Compound; System; Functional; Remark; Stable charge state in the p-type limit (EF at the top of the 4H-SiC valence band) [e]; Thermodynamically stable charge state with the Fermi level at the 4H-SiC CBM [e]
near-interface oxygen interstitial in SiO₂/4H-SiC(1-100); depth 0.0 Å in 4H-SiC (interface 2), coordination 1C+1Si for q = +1, 2Si for q = -2; HISS; "one site in one model; shallow levels aren't counted; the defect moves or rebonds away from this site"; 0.00; -2